Computed values

We ran r2SCAN on trigonal Co<sub>8</sub>IrRu in P3m1, trigonal and found that its near-Fermi-level density of states (DOS, window half-width ≈ 0.2 eV) is 0.864 states/eV per atom, its spin polarization around the Fermi energy is -38.30 % and its largest on-site spin moment is 1.933 μB.
We ran LDA on orthorhombic AlCoSe<sub>3</sub> in Cmc2<sub>1</sub>, orthorhombic and found that its near-Fermi-level density of states (DOS, window half-width ≈ 0.2 eV) is 0.422 states/eV per atom.
When Mo ((111) in-plane biaxial strain of -0.75%) is calculated with PBEsol, the near-Fermi-level density of states (DOS, window half-width ≈ 0.2 eV) is 0.613 states/eV per atom, the mean Fermi velocity ⟨v<sub>F</sub>⟩ is 8.091 10⁵ m/s, the strain energy is 2.709 meV per atom and the mean biaxial stress (tension positive) is -3.252 GPa.
When trigonal S<sub>4</sub>Se<sub>2</sub>Sn<sub>2</sub>Ta in P3m1, trigonal is calculated with r2SCAN-L, the near-Fermi-level density of states (DOS, window half-width ≈ 0.2 eV) is 0.306 states/eV per atom.
When Pt2In in P63/mmc (at 10 GPa) is calculated with PBEsol, the near-Fermi-level density of states (DOS, window half-width ≈ 0.2 eV) is 0.289 states/eV per atom.
When TaPd3 in Pmmn is calculated with r2SCAN, the near-Fermi-level density of states (DOS, window half-width ≈ 0.2 eV) is 0.497 states/eV per atom, the G<sub>Hill</sub> is 76.29 GPa, the E<sub>Hill</sub> is 205.7 GPa, the ν<sub>VRH</sub> is 0.348, the longitudinal sound speed in the polycrystalline material is 4.898 km s⁻¹ and the polycrystalline shear wave velocity is 2.365 km s⁻¹.
We ran vdW-DF2 on rhombohedral C<sub>3</sub>Hf<sub>2</sub>NV<sub>2</sub> in R-3m, rhombohedral and found that its near-Fermi-level density of states (DOS, window half-width ≈ 0.2 eV) is 0.332 states/eV per atom.
When trigonal Co<sub>4</sub>Ni<sub>5</sub>Ru in P3m1, trigonal is calculated with r2SCAN, the near-Fermi-level density of states (DOS, window half-width ≈ 0.2 eV) is 1.161 states/eV per atom, the spin polarization around the Fermi energy is -57.87 % and the largest on-site spin moment is 1.971 μB.
We ran r2SCAN+SOC on hexagonal GePdZr in P6<sub>3</sub>mc, hexagonal and found that its near-Fermi-level density of states (DOS, window half-width ≈ 0.2 eV) is 0.266 states/eV per atom and its relative energy E<sub>rel</sub> (reference: Pnma structure) is 81.15 meV per atom.
We ran PBEsol on PtFeNi4 in Pmmm and found that its near-Fermi-level density of states (DOS, window half-width ≈ 0.2 eV) is 0.993 states/eV per atom, its spin polarization around the Fermi energy is -57.21 % and its largest on-site spin moment is 2.749 μB.
When tetragonal CdPd<sub>2</sub>Pt<sub>5</sub> in I4/mmm, tetragonal (strained +1.8% in shear between [001] and [100]) is calculated with LDA, the near-Fermi-level density of states (DOS, window half-width ≈ 0.2 eV) is 1.218 states/eV per atom.
When orthorhombic GeNa<sub>4</sub>Si<sub>3</sub> in Pmm2, orthorhombic ((010) in-plane biaxial strain of -0.5%) is calculated with r2SCAN-L, the near-Fermi-level density of states (DOS, window half-width ≈ 0.2 eV) is 0.269 states/eV per atom.
When Ba2PtNi3 in R-3m (+2% uniaxial strain along [0001]) is calculated with BEEF-vdW, the near-Fermi-level density of states (DOS, window half-width ≈ 0.2 eV) is 0.476 states/eV per atom.
We ran PBEsol on cubic CoFe<sub>7</sub> in Fm-3m, cubic (in the unit cell of CoCu<sub>7</sub>) (remark: doubtful) and found that its near-Fermi-level density of states (DOS, window half-width ≈ 0.2 eV) is 1.838 states/eV per atom, its spin polarization around the Fermi energy is 27.04 % and its largest on-site spin moment is 1.658 μB.
When tetragonal Pt<sub>5</sub>W in P4/mmm, tetragonal (at 4 GPa) is calculated with LDA, the near-Fermi-level density of states (DOS, window half-width ≈ 0.2 eV) is 1.197 states/eV per atom.
When hexagonal GeV<sub>5</sub> in P-62m, hexagonal (in the unit cell of Ti<sub>5</sub>Ge) is calculated with HSE06, the near-Fermi-level density of states (DOS, window half-width ≈ 0.2 eV) is 1.012 states/eV per atom.
We ran rev-vdW-DF2 on tetragonal AgW<sub>4</sub> in I4/m, tetragonal and found that its near-Fermi-level density of states (DOS, window half-width ≈ 0.2 eV) is 0.779 states/eV per atom.
We ran LDA on rhombohedral AsCa<sub>2</sub>Pd<sub>3</sub> in R-3m, rhombohedral (in the unit cell of Ca<sub>2</sub>Ni<sub>3</sub>As) and found that its near-Fermi-level density of states (DOS, window half-width ≈ 0.2 eV) is 0.410 states/eV per atom.
When monoclinic Al<sub>5</sub>NiTiW in P2, monoclinic is calculated with rSCAN, the near-Fermi-level density of states (DOS, window half-width ≈ 0.2 eV) is 0.566 states/eV per atom.
We ran BEEF-vdW on rhombohedral Al<sub>2</sub>Co<sub>4</sub>NiRu in R-3m, rhombohedral and found that its near-Fermi-level density of states (DOS, window half-width ≈ 0.2 eV) is 0.741 states/eV per atom, its spin polarization around the Fermi energy is -40.91 % and its largest on-site spin moment is 1.416 μB.
We ran vdW-DF-cx on Sc3Ni2Hg in P4/mmm and found that its near-Fermi-level density of states (DOS, window half-width ≈ 0.2 eV) is 0.703 states/eV per atom.
When tetragonal Co<sub>2</sub>Fe<sub>5</sub>Ni in I4/mmm, tetragonal ((001) in-plane biaxial strain of +1%) is calculated with PBEsol, the near-Fermi-level density of states (DOS, window half-width ≈ 0.2 eV) is 0.886 states/eV per atom, the spin polarization around the Fermi energy is -63.79 %, the largest on-site spin moment is 2.657 μB, the strain energy is 1.397 meV per atom and the mean biaxial stress (tension positive) is 2.247 GPa.
We ran rev-vdW-DF2 on orthorhombic SSnZn in Cmcm, orthorhombic (at 1 GPa) and found that its near-Fermi-level density of states (DOS, window half-width ≈ 0.2 eV) is 0.254 states/eV per atom.
We ran PBEsol on orthorhombic AlAsBiP in Pmm2, orthorhombic and found that its near-Fermi-level density of states (DOS, window half-width ≈ 0.2 eV) is 0.270 states/eV per atom.
We ran r2SCAN+SOC on tetragonal Pd<sub>5</sub>Ti<sub>3</sub> in P4/mmm, tetragonal and found that its near-Fermi-level density of states (DOS, window half-width ≈ 0.2 eV) is 0.631 states/eV per atom.
We ran r2SCAN on cubic AgPt in Fd-3m, cubic (remark: doubtful) and found that its near-Fermi-level density of states (DOS, window half-width ≈ 0.2 eV) is 0.464 states/eV per atom.
We ran LDA on orthorhombic AgAl<sub>4</sub>NiRh<sub>2</sub> in Amm2, orthorhombic (at 10 GPa) and found that its near-Fermi-level density of states (DOS, window half-width ≈ 0.2 eV) is 0.396 states/eV per atom.
We ran rMS-RPBEl on hexagonal Al<sub>6</sub>FeZn<sub>2</sub> in P-62m, hexagonal ((0001) in-plane biaxial strain of +1%) and found that its near-Fermi-level density of states (DOS, window half-width ≈ 0.2 eV) is 0.406 states/eV per atom.
We ran EV93 on EuPd3B in Pm-3m and found that its near-Fermi-level density of states (DOS, window half-width ≈ 0.2 eV) is 1.830 states/eV per atom, its spin polarization around the Fermi energy is 58.94 % and its largest on-site spin moment is 6.483 μB.
We ran r2SCAN on trigonal SnTaTe<sub>6</sub>Ti in P3m1, trigonal and found that its near-Fermi-level density of states (DOS, window half-width ≈ 0.2 eV) is 0.524 states/eV per atom.
When V2GaC MAX phase ((10-10)-plane biaxial strain: +1.2%) is calculated with HSEsol, the near-Fermi-level density of states (DOS, window half-width ≈ 0.2 eV) is 0.412 states/eV per atom, the strain energy is 4.636 meV per atom and the mean biaxial stress (tension positive) is 5.249 GPa.
We ran HSE06 on tetragonal Au<sub>2</sub>Nb<sub>2</sub>Ta in I4/mmm, tetragonal (in the unit cell of Nb<sub>2</sub>VAu<sub>2</sub>) and found that its near-Fermi-level density of states (DOS, window half-width ≈ 0.2 eV) is 0.505 states/eV per atom, its G<sub>Hill</sub> is 80.71 GPa, its E<sub>Hill</sub> is 218.4 GPa, its single-crystal elastic constant C11 is 330.3 GPa, its single-crystal elastic constant C12 is 239.2 GPa and its single-crystal elastic constant C13 is 195.3 GPa.